When KCuBi2O2Se2 [No. 115] is calculated with hybrid DFT (HSE06), the average electron effective mass is 0.19 m0.
We ran DFT (PBEsol) on AsTaO4 [No. 115] and found that its average electron effective mass is 0.47 m0.